Calculations on Ni$_2$ZrTe$_3$ (space group C2/m, monoclinic) with r2SCAN yield a nearest neighbours (Ni–Te) of 2.53 Å and a nearest neighbours (Zr–Te) of 2.79 Å. With r²SCAN+rVV10, we obtain for Cs$_2$ZnSn$_3$Se$_8$ (space group P2$_1$2$_1$2$_1$, orthorhombic) a nearest neighbours (Zn–Se) of 2.45 Å, a nearest neighbours (Sn–Se) of 2.48 Å and a nearest neighbours (Cs–Se) of 3.64 Å. With r2SCAN, we obtain for ScMn$_4$As$_2$ (space group P4$_2$/mnm, tetragonal) a nearest neighbours (Mn–As) of 2.46 Å and a nearest neighbours (Sc–As) of 2.86 Å. Calculations on Sc$_4$NIBr$_4$ (space group C2/m, monoclinic) with r²SCAN+rVV10 yield a nearest neighbours (Sc–N) of 2.14 Å, a nearest neighbours (Sc–Br) of 2.69 Å and a nearest neighbours (Sc–I) of 3.07 Å. Calculations on La$_2$Ni$_2$AsP (space group P$\bar{6}$m2, hexagonal) with r2SCAN yield a nearest neighbours (Ni–As) of 2.36 Å, a nearest neighbours (Ni–P) of 2.36 Å and a nearest neighbours (La–Ni) of 3.10 Å. Calculations on CsRbTlF3 (space group P21/m) with r2SCAN yield a nearest neighbours (Tl–F) of 2.40 Å, a nearest neighbours (Rb–F) of 2.67 Å and a nearest neighbours (Cs–F) of 2.97 Å. Calculations on MnCoRuSn (space group F-43m) with r2SCAN yield a nearest neighbours (Co–Sn) of 2.66 Å and a nearest neighbours (Mn–Ru) of 2.66 Å. Calculations on K$_5$Ti$_3$F$_{14}$ (space group P4/mnc, tetragonal) with r²SCAN+U yield a nearest neighbours (Ti–F) of 1.93 Å and a nearest neighbours (K–F) of 2.57 Å. Calculations on Sr$_2$Ac$_2$S$_5$ (space group Cmce, orthorhombic) with r²SCAN+rVV10 yield a nearest neighbours (Ac–S) of 2.93 Å and a nearest neighbours (Sr–S) of 2.95 Å. Calculations on LiDy$_2$CuO$_2$Se$_2$ (space group P$\bar{4}$m2, tetragonal) with r2SCAN yield a nearest neighbours (Dy–O) of 2.23 Å, a nearest neighbours (Cu–Se) of 2.49 Å and a nearest neighbours (Li–Se) of 2.49 Å. With r2SCAN, we obtain for Sr$_2$MgAg$_3$Sn$_4$ (space group P$\bar{4}$m2, tetragonal) a nearest neighbours (Ag–Sn) of 2.71 Å, a nearest neighbours (Mg–Sn) of 2.86 Å and a nearest neighbours (Sr–Ag) of 3.51 Å. Calculations on Nb$_2$CoIrGe$_2$ (space group Pm, monoclinic) with r2SCAN yield a nearest neighbours (Co–Ge) of 2.43 Å, a nearest neighbours (Nb–Co) of 2.43 Å, a nearest neighbours (Ir–Ge) of 2.55 Å and a nearest neighbours (Nb–Ir) of 2.55 Å. With r2SCAN, we obtain for Ba$_3$Cu$_9$Zn$_2$ (space group Immm, orthorhombic) a nearest neighbours (Cu–Zn) of 2.48 Å, a nearest neighbours (Cu–Cu) of 2.50 Å and a nearest neighbours (Ba–Cu) of 2.99 Å. Calculations on ScNi$_2$Ge$_2$ (space group P4/nmm, tetragonal) with r2SCAN yield a nearest neighbours (Ni–Ge) of 2.27 Å and a nearest neighbours (Sc–Ge) of 2.96 Å. Calculations on FrNdSe$_2$ (space group R$\bar{3}$m, rhombohedral) with r²SCAN+rVV10 yield a nearest neighbours (Nd–Se) of 2.98 Å and a nearest neighbours (Fr–Se) of 3.66 Å. Calculations on UCuPN (space group P4/nmm, tetragonal) with r2SCAN yield a nearest neighbours (U–N) of 2.24 Å and a nearest neighbours (Cu–P) of 2.36 Å. With r2SCAN, we obtain for Y$_2$PdSi$_2$ (space group P4/mbm, tetragonal) a nearest neighbours (Si–Si) of 2.49 Å, a nearest neighbours (Pd–Si) of 2.59 Å and a nearest neighbours (Y–Si) of 2.88 Å. With r2SCAN, we obtain for Ba$_2$Pd$_3$GaSn$_4$ (space group P$\bar{4}$m2, tetragonal) a nearest neighbours (Pd–Sn) of 2.72 Å, a nearest neighbours (Ga–Sn) of 2.78 Å and a nearest neighbours (Ba–Sn) of 3.58 Å. With r2SCAN, we obtain for Y$_4$BS$_3$ (space group Cmmm, orthorhombic) a nearest neighbours (Y–B) of 2.58 Å and a nearest neighbours (Y–S) of 2.76 Å. With r2SCAN, we obtain for La2AgO (space group Cmcm) a nearest neighbours (La–O) of 2.52 Å and a nearest neighbours (Ag–Ag) of 2.94 Å. With r²SCAN+rVV10, we obtain for Fr$_2$CdS$_2$ (space group Ibam, orthorhombic) a nearest neighbours (Cd–S) of 2.58 Å and a nearest neighbours (Fr–S) of 3.59 Å. With r2SCAN, we obtain for NiCu$_2$Zn$_5$ (space group I4/mmm, tetragonal) a nearest neighbours (Cu–Zn) of 2.55 Å, a nearest neighbours (Ni–Zn) of 2.59 Å and a nearest neighbours (Zn–Zn) of 2.59 Å. Calculations on Sr$_2$Pd$_4$Sn$_3$Ge (space group P$\bar{4}$m2, tetragonal) with r2SCAN yield a nearest neighbours (Pd–Ge) of 2.64 Å, a nearest neighbours (Pd–Sn) of 2.64 Å and a nearest neighbours (Sr–Sn) of 3.49 Å. With r2SCAN, we obtain for Fe$_2$PdPt$_4$Cu (space group P4mm, tetragonal) a nearest neighbours (Pt–Cu) of 2.63 Å, a nearest neighbours (Fe–Pt) of 2.64 Å and a nearest neighbours (Pd–Pd) of 2.74 Å. With r2SCAN, we obtain for Mg$_3$Ag$_3$AuZn$_2$ (space group P$\bar{6}$2m, hexagonal) a nearest neighbours (Mg–Au) of 2.71 Å, a nearest neighbours (Mg–Zn) of 2.77 Å and a nearest neighbours (Ag–Zn) of 2.84 Å. Calculations on RbKCdSn (space group Amm2, orthorhombic) with r2SCAN yield a nearest neighbours (Cd–Sn) of 2.78 Å, a nearest neighbours (K–Sn) of 3.81 Å and a nearest neighbours (Rb–Sn) of 3.82 Å. Calculations on Y$_2$Zr$_5$Ir$_3$ (space group Cmc2$_1$, orthorhombic) with r2SCAN yield a nearest neighbours (Zr–Ir) of 2.65 Å, a nearest neighbours (Y–Ir) of 2.82 Å and a nearest neighbours (Y–Zr) of 3.15 Å. With r²SCAN+U, we obtain for CsFeF$_4$ (space group Pmma, orthorhombic) a nearest neighbours (Fe–F) of 1.88 Å and a nearest neighbours (Cs–F) of 3.08 Å. With r2SCAN, we obtain for Sr2RuIrO6 (space group R-3) a nearest neighbours (Ru–O) of 1.98 Å, a nearest neighbours (Ir–O) of 2.03 Å and a nearest neighbours (Sr–O) of 2.46 Å. Calculations on Ca$_2$PdGa$_6$ (space group P$\bar{3}$m1, trigonal) with r2SCAN yield a nearest neighbours (Pd–Ga) of 2.62 Å and a nearest neighbours (Ca–Ga) of 3.11 Å. With r2SCAN, we obtain for LaCu$_3$Zn (space group I4mm, tetragonal) a nearest neighbours (Cu–Zn) of 2.42 Å, a nearest neighbours (Cu–Cu) of 2.43 Å and a nearest neighbours (La–Cu) of 3.15 Å. Calculations on Y$_3$Ni$_6$Al$_2$ (space group Im$\bar{3}$m, cubic) with r2SCAN yield a nearest neighbours (Ni–Al) of 2.45 Å and a nearest neighbours (Y–Ni) of 2.78 Å.